DFT results

At the DFT-PBEsol level, RbIn2TlSe4 (P-6m2) shows a calculated bandgap of 0.54 eV.
At the PET-MAD-S 1.6 (machine-learned potential) level, VTaP2 (Pmc2_1) shows an incompressibility of 153 GPa.
According to optB86b-vdW, IrRhCdGa (F-43m) has an enthalpy of formation of -0.19 eV per atom.
At the hybrid DFT (HSE06) level, Tl2Au2Se3S (Amm2) shows an average volume per atom of 27.8 Å³ per atom.
According to HSEsol, BNbO4 (F-43m) (-1% biaxial strain in the (001) plane) has a calculated bandgap of 6.01 eV.
At the PET-MAD-S 1.6 (machine-learned potential) level, L10 PtPd shows a relative energy E_rel vs. the CuPt-type polymorph of 18.94 meV/atom.
According to SevenNet-0 (machine-learned potential), WNi3Mg2 (P4/mmm) (remark: doubtful: it relaxed to a cell whose proportions differ from the given one's by over 8%) has a shear modulus (VRH average) of 29.91 GPa, a polycrystalline Young's modulus (Hill) of 83.43 GPa, a single-crystal elastic constant C11 of 154.0 GPa, a single-crystal elastic constant C12 of 107.2 GPa, a single-crystal elastic constant C13 of 131.6 GPa and a single-crystal elastic constant C33 of 157.2 GPa.
According to DFT-PBEsol, InBN2 (P-4m2) (+1.5% biaxial strain in the (110) plane, other dimensions held) has an energy relative to the unstrained structure of 6.714 meV/atom and a half-trace of the in-plane stress tensor (compression negative) of 7.338 GPa.